transition-state theory on optB88-vdW//r2SCAN+rVV10 run on amorphous Al2O3 with 7.2 OH per nm², reaction O-H* + WCl5 → O-WCl4* + HCl at a full inhibitor layer of (dimethylamino)trimethylsilane (bound by SiMe3(NMe2) + H* → SiC3H9* + C2H7N; 2.7 per nm²), 1.11 nm² cell, gas at 10 Pa (remark: not checked against measurements; from a constrained structure, not a true saddle; one patch of a glass that a learned potential made; the slab has a lower form; with estimated vibrations) finished: Arrhenius Ea of the reaction from the adsorbed state at 400 °C = 1.46 eV, log10 of the rate constant from the adsorbed state in s⁻¹ at 400 °C = 1.5, log10 of the rate constant of the reverse reaction in s⁻¹ at 400 °C = 8.8, log10 of the reactive sticking probability at 400 °C = -9.6
B2GP-PLYP-D3(BJ)//ωB97X-D3(BJ) run on gas-phase dissociation RhCp(CO)(py) → RhCp(py) + CO, py: pyridine (remark: not checked against measurements) finished: bond cleavage energy at 0 K = 1.37 eV